{"formula": "TiV4C", "sg": "P4/nmm", "xc": "r2SCAN", "maximum local magnetic moment [μB]": 1.13, "net magnetization [T]": 0.00, "magnitude of the spin polarisation of the Fermi-level density of states [%]": 0.00, "energy advantage of parallel spin alignment over the best alternative arrangement [meV per magnetic atom]": -38.6}